DFT results

At the r²SCAN level, a Zn atom (bonded to 5 O; 3.20 Å from the defect) at interstitial H (charge -1; as H on metal; nearest metals Zn at 1.6 Å, Zn at 1.8 Å, Zn at 3.0 Å, Zn at 3.0 Å and Zn at 3.2 Å) in amorphous ternary oxide containing gallium and zinc in a mole ratio of 1 to 5 (remark: not checked against measurements; a learned potential made the glass; usually not the lowest form at this charge; without the cell's charged background, about 0.2 eV higher per unit of positive charge; with the core hole its sign may differ) shows an initial-state zinc 1s core-electron binding energy minus its mean value in the film without defects of -0.20 eV and an initial-state zinc 1s core-electron binding energy minus that of the same atom without the defect of -0.08 eV. At the GGA-PBEsol level, the band of the antisymmetric Mo-F stretch of F bonded to Mo (the higher in wavenumber of 2 such; one mode per cell) at the reacting site after the step MoF6 → MoF5* + F* on bare (111)-oriented Ir (cell area 1.0 nm²) (remark: the product may have lower forms) shows a d_avg of the bonds involved in the stretching mode of 1.836 Å. According to PBEsol on r2SCAN geometries, iron diffusion by exchange with a vacancy in ZrC (space group Fm-3m) (replacing zirconium, with a zirconium-site vacancy as its partner) (remark: not checked against measurements; a lower path may be missing; activation energies built on it missed their lab check) has a migration energy for three-dimensional diffusion of 4.47 eV and a highest transition-state energy among the impurity hops, referenced to the ground-state impurity–vacancy complex of 4.47 eV. According to DD-PBE0 on HSE06 geometries, a substitutional strontium impurity at the hafnium site paired with a substitutional silicon impurity at the hafnium site (Sr_Hf–Si_Hf) in ordered Hf0.5Zr0.5O2 (space group Pc) (polar orthorhombic phase, Hf and Zr in alternate (001) planes, charge -1, spin 1/2, about C1 symmetry, nucleus: Zr with 7 O at 2.06 to 2.34 Å, 2.15 Å from the atom with the most spin) (remark: this charge is never the stable one; the isotropic part lacks core polarization) has a ⁹¹Zr anisotropic hyperfine coupling constant b (A∥ = a + 2b) of -2.83 MHz. According to HSE, the platinum interstitial (Pt_i) in α-quartz GeO2 (space group P3_121) (remark: a lower state may be missing; this method missed its lab check on levels) has a ZPL for capture of a valence-band hole (initial charge state +1) of 2.87 eV, a structural relaxation energy after a defect of charge +1 captures a hole of 1.73 eV, a ⟨ħω⟩ (h⁺ capture, initial q = +1) of 41 meV, a HR factor S, lower limit (h⁺ capture, charge state +1) of 41.9, a classical barrier for nonradiative hole capture in charge state +1 of 0.19 eV and a peak photon energy emitted if hole capture by the +1 charge state is radiative of 1.14 eV. At the r²SCAN level, a substitutional zirconium impurity at the silicon site paired with a substitutional germanium impurity at the silicon site (Zr_Si–Ge_Si) in low quartz (SiO2) (net magnetization 0 μB (q = 0), 1 μB (q = -1)) (remark: the same atoms are lower as another defect; the pair isn't bound at some charges; one vibration describes it poorly; from an extrapolated curve; such values missed their lab check) shows a mean number of phonons emitted (Huang–Rhys factor) on relaxing in charge state -1 from the charge 0 geometry of 110. At the ωB97X-D3(BJ) level, the transition state of the gas-phase oxidative addition MoCp2 + GeH4 → MoH(GeH3)Cp2 (on the S = 1 surface) shows a breaking Ge–H bond length of 1.67 Å, a Mayer bond index of the breaking Ge···H bond of 0.56, a r(Mo–Ge) for the bond being formed of 2.82 Å, a Mayer bond order (MBO) of the Mo–Ge bond being formed of 0.45, a r(Mo–H) for the bond being formed of 1.93 Å and a Mayer bond order (MBO) of the Mo–H bond being formed of 0.37. At the transition-state theory on r2SCAN+rVV10 level, a single Mg atom adsorbed at the B step edge (triangular microfacet) of Au(111) (remark: this method missed its lab check on barriers; the prefactor is assumed, and may be tenfold off; only a scale, as the barrier is under 3 kT) shows a single-path rate of adatom descent at the step via atomic exchange at 25 °C of 1.8e+11 s⁻¹, a single-path rate of adatom descent at the step via atomic exchange at 100 °C of 3e+11 s⁻¹, a single-path rate of adatom descent at the step via atomic exchange at 250 °C of 5.1e+11 s⁻¹ and a single-path rate of adatom descent at the step via atomic exchange at 400 °C of 6.9e+11 s⁻¹. According to rev-vdW-DF2, cyclo[CH(SiCl3)CHCHCHCH]_ads → cyclo[CH(SiCl2)CHCHCHCH]_ads + Cl_ads at the Si/Ti-terminated Ti5Si3(0001) surface (remark: this method missed its lab check; the program warned about an electronic state) has an activation barrier relative to the adsorbed reactant of 0.49 eV and a saddle-point energy with respect to the gaseous reactant of -1.81 eV. According to r2SCAN-D4/SMD//B3LYP-D4, Ga–N bond cleavage in Ga(OH)F(H2O)-NHGa(OH)2(H2O) (a cluster model of GaN) by HF2⁻ in aqueous solution (3 additional explicit H₂O, etchant at 1 mol L⁻¹, path starting with binding of the new group at the metal center) (remark: this method missed its lab check; the metal has fewer neighbors than in many solids, so may react far more easily than its film; the metal may hold too few waters; ωB97M-V's barriers on metals are below measured ones; forms with a further bridge, which can be much lower, were left out) has a Gibbs energy of activation at 25 °C taken as the largest increase from the reactants or any preceding minimum of 65.6 kJ/mol and a log10 k (Eyring, per bond, k in s⁻¹, 25 °C, 1 M etchant) of 1.3. At the r2SCAN+rVV10 level, a single Pd atom adsorbed at the B step edge (triangular microfacet) of Cu(111) shows an energy change on moving from the terrace to the foot of the step of -0.875 eV. According to BEEF-vdW on rescaled rev-vdW-DF2 geometries, substitutional Ni on the Ta site 0.9 Å below the N-terminated ε-TaN(10-11) surface (remark: the same calculation in rev-vdW-DF2 missed its lab check on pure metals; a host atom moved far off its site) has an energy of substituting an atom from ferromagnetic solid nickel for tantalum, with the removed atom going to solid tantalum of 1.83 eV and a segregation energy relative to the equivalent site 3.3 Å below the surface (negative if this site is favored) of -1.23 eV. At the LAK on r2SCAN geometries level, an O atom (bonded to 3 Ga at 1.80 to 2.07 Å) in amorphous ternary oxide containing gallium and zinc in a mole ratio of 5 to 1 (quenched sample no. 5, free of defects) (remark: such values missed their lab check; a learned potential made the glass) shows a C_Q(¹⁷O) of 4.48 MHz. According to r²SCAN, Sb on the Si site at the tetragonal MoSi2(110)/TiN(001) coincidence interface (area per solute 1.06 nm², supercell with 6:12 surface cells, rotation angle 1.7°, in-plane strains in TiN of 2.7% and -3.8%) (remark: this method missed its lab check; an idealized interface, with no sites tried inside the TiN) has a ΔW_sep per solute atom (Rice-Wang), solute on the TiN fracture surface, negative for embrittlement of 0.11 eV and a change in work of separation per unit area, solute on the TiN fracture surface of 0.02 J/m2. According to HISS, interstitial O near the SiO2/4H-SiC interfaces on both polar faces (model 3) (0.3 Å into the 4H-SiC from interface 1, the Si face, (0001), of 4H-SiC against SiO2, bonded to 2 Si at charge 0, bonded to 2 Si at charge -2) (remark: one site in one model; a metastable level in HSE06; its depth differs with its charge; the same calculation in HSE06 missed its lab check) has a -1/-2 CTL referenced to the 4H-SiC VBM of 1.78 eV. At the r2SCAN with HSE06 band edges level, Fe on Ti's site in rutile TiO2 (space group P42/mnm) (in the growth that favours it most, with chemical potentials relative to the elements of -2.59 eV for Fe and -7.76 eV for Ti) (remark: not checked against measurements) shows an E_form at the VBM (q = +3) of -0.42 eV, an E_form at the VBM (q = +1) of 0.07 eV, an E_form at the VBM (q = 0) of 1.02 eV, an E_form at the VBM (q = -1) of 2.17 eV, an E_form at the VBM (q = -2) of 4.75 eV and a defect formation energy at mid-gap of 0.48 eV. At the LAK on r2SCAN geometries level, MgZnO2:Al (space group Pmc2₁) with Al substituting 12.5% of Zn, [Al_Zn] = 2.6×10²¹ cm⁻³ (chemically ordered alloy, periodic neutral impurities, r2SCAN lattice of the undoped host, spin-orbit coupling neglected) (remark: the same calculation in HSE06 missed its lab check) shows an electron optical effective mass along a from the rigid bands of the pristine host at equal carrier density of 0.587 m₀, an optical effective mass along b of the undoped host in the rigid-band approximation at the same electron concentration of 0.606 m₀ and a m_opt,∥c (undoped host, RBA, matched electron concentration) of 0.596 m₀. According to LDA, rock salt ZnO with Sc on 8.33% of the cation sites and compensating vacancies on 4.17% of the cation sites (stress-free, one quasi-random Zn42Sc4O48 cell) has a cell parameter a of 4.225 Å. At the r²SCAN level, an O atom (bonded to 3 In; 2.37 Å from the defect) at an O vacancy with one H 2.3 Å away (charge -1; as H on metal; the missing O was bonded to 3 In; the metals nearest to the vacant site are In at 1.3 Å, In at 2.0 Å, In at 2.5 Å, In at 3.7 Å and In at 3.8 Å) in amorphous ternary oxide containing indium and gallium in a mole ratio of 3 to 1 (remark: such values missed their lab check; a learned potential made the glass; the structure isn't a minimum in HSE06; it may ionize in a larger cell; metals trap two of the electrons, and in HSE06 such forms are almost never as stable as charge +1) shows a C_Q(¹⁷O) of 3.78 MHz and a quadrupolar asymmetry of 0.58. At the r2SCAN+rVV10 level, polar orthorhombic (Pca21) ZrO2 with In on 6.25% of the cation sites and compensating vacancies on 1.56% of the O sites (lattice-matched to the polar phase's (111) plane under -2% biaxial strain, own minimum-energy orientation, cation disorder from a single Zr30In2O63 SQS) (remark: not checked against measurements) shows an energy difference from the polar Pca2_1 film, E − E_film(Pca2_1) of -0.1 meV per formula unit. According to HSE06//r2SCAN+rVV10, the reaction HF(g) → HF(surface, split or whole) on reconstructed clean β-Si3N4(0001) surface after adsorption of 9.3 HF molecules per nm² (1.50 nm² surface cell) (remark: not checked against measurements; a rebuilt layer, which a real surface needn't reach; its edge-sharing tetrahedra may be unusually reactive) has an average reaction energy from zero to this coverage of -2.85 eV and a ΔEr averaged over the coverage interval starting at 6.0 nm⁻² and ending at this coverage of -0.88 eV. At the r2SCAN+rVV10 level, Al at the coincidence interface of Cu(111) with two sheets of 2H-MoS2 (area per solute 1.04 nm², supercell with 19:12 surface cells, rotation angle 6.6°, in-plane strains in MoS2 of -0.2% and -0.2%) (remark: not checked against measurements; an idealized interface, with no sites tried inside the MoS2) shows a ΔE_seg^s, bulk Cu substitutional site → Cu fracture surface (negative if segregation is favored) of -0.22 eV. According to r²SCAN, an H atom (neighbours Ga at 1.69 Å (which has 3 O), Ga at 1.79 Å (3 O); nearest O at 2.66 and 2.82 Å) at an O vacancy holding one H (charge +1; as H on metal; the missing O was bonded to 3 Ga; nearest metals Ga at 1.7 Å, Ga at 1.9 Å, Ga at 2.8 Å, Ga at 2.9 Å and Ga at 3.2 Å) in amorphous Ga2O3 (remark: such values missed their lab check, which had only other elements; a learned potential made the glass) has a C_Q(²H) of 0.065 MHz and a quadrupolar asymmetry of 0.37. According to HSE, an O vacancy near the interface of amorphous La2O3 on amorphous SiO2 (5.8 Å into the amorphous La2O3 from interface 2, at a site bonded to 3 La) (remark: one site in one model) has a net magnetic moment (spin only) in charge state +2 of 0.00 Bohr magnetons and a d_min(La–La) across the vacancy, q = +2 of 3.75 Å. At the harmonic transition-state theory on r2SCAN+rVV10//rev-vdW-DF2 level, the reaction AlCl* + H* → Al* + HCl* on Al/Cu-terminated θ-CuAl2(101) (remark: the same calculation in rev-vdW-DF2 missed its lab check on barriers) shows a log10 of the forward rate constant in s⁻¹ at 200 °C, per site at unit coverages of -7.1, a log10 of the forward rate constant in s⁻¹ at 300 °C, per site at unit coverages of -3.5, a log10 of the forward rate constant in s⁻¹ at 400 °C, per site at unit coverages of -1.0 and a log10 of the reverse rate coefficient in s⁻¹ per surface site at 300 °C, for unit coverages of the reacting species of 10.9. At the RPBE ΔSCF on r2SCAN+rVV10 geometries level, a C atom (bonded to H and 2 C, and to W of the surface) of intact adsorbed HfCp(NMe2)3 on adsorbate-free W (110) facet (surface concentration Γ = 0.88 nm⁻²) (remark: its lab check passed, but had no case like this; partly dissociated, with a bond stretched by over 18%) shows a binding energy of the C 1s photoemission line (zero at the Fermi level, calibrated using one measured line) of 284.15 eV. At the HSE level, Ti on Zr's site next to interstitial F in monoclinic ZrO2 (space group P21/c) (charge -2, spin 1/2, about C1 symmetry, nucleus: F with 3 Zr at 2.21 to 2.38 Å and 5 O at 2.30 to 2.53 Å, part of the defect, 3.26 Å from the atom with the most spin) (remark: in a test radical the isotropic part was over 25% off the all-electron value) shows a ¹⁹F isotropic hfc constant of -0.37 MHz and a ¹⁹F dipolar hyperfine coupling T (A∥ = A_iso + 2T) of 3.10 MHz. According to PBEsol ΔSCF on r2SCAN geometries, a sulfur-site vacancy paired with a substitutional tungsten impurity at the molybdenum site (V_S–W_Mo) in 2H-MoS2 (2H polytype, at the measured lattice, charge 0, atom: Mo with 5 S at 2.37 to 2.39 Å and 1 W at 3.06 Å, 2.4 Å from the defect) (remark: such values missed their lab check, which had only other elements) has an EB(Mo 3d) − EB(Mo 3d, perfect crystal) of -0.14 eV. At the LDA on r2SCAN+rVV10 geometries level, an isolated slab of 6 cation layers cleaved from bulk rutile TiO2 (P42/mnm) along the (110) plane (2 Dy_Ti and 1 V_O in a bare 2×1 cell of 38 Å², dopants in the first subsurface cation layer) (remark: not checked against measurements) shows a solution energy (taking up bixbyite Dy2O3 and giving off rutile TiO2) of 0.553 eV per Dy and an E_vac offset change vs. undoped film (dopant-side face − far face) of 0.30 eV. According to LAK on r2SCAN geometries, an O atom (bonded to 2 In and 1 Ga; 3.03 Å from the defect) at an O vacancy (charge 0; the missing O was bonded to 2 In and 1 Ga; nearest metals In at 1.6 Å, Ga at 1.8 Å, In at 2.7 Å, Ga at 3.0 Å and Ga at 3.3 Å) in amorphous ternary oxide containing indium and gallium in a mole ratio of 1 to 2 (remark: such values missed their lab check; a learned potential made the glass) has a C_Q(¹⁷O) of 5.25 MHz. At the r²SCAN level, a Ga atom (bonded to 5 O and 1 H; to 4 O without the defect; 1.97 Å from the defect) at an O vacancy with one H 2.1 Å away (charge -1; as H on metal; the missing O was bonded to 3 Ga; the metals nearest to the vacant site are Ga at 1.7 Å, In at 1.7 Å, Ga at 2.7 Å, Ga at 3.3 Å and Ga at 3.4 Å) in amorphous In-Ga oxide (In:Ga = 1:1) (remark: not checked against measurements; a learned potential made the glass; metals trap two of the electrons, and in HSE06 such forms are almost never as stable as charge +1; includes a lasting rearrangement of the glass; without the cell's charged background, about 0.2 eV higher per unit of positive charge; with the core hole its sign may differ) shows an initial-state gallium 1s core-electron binding energy minus its mean value in the film without defects of 0.29 eV and an initial-state gallium 1s core-electron binding energy minus that of the same atom without the defect of 0.22 eV. According to PBE0-D3(BJ)/SMD//B3LYP-D4 with 12 explicit outer waters, the displacement of one H2O from [Au(C3H4N2)(OH)] by C3H3N2⁻ to yield [Au(C3H3N2)2]⁻ in water (ligand, in any protonation state: imidazole) (remark: the same calculation in ωB97M-V/SMD missed its lab check; the method's mean absolute error on like measurements is 3.3 log units) has a log10 of the complex formation constant at 25 °C of 10.6.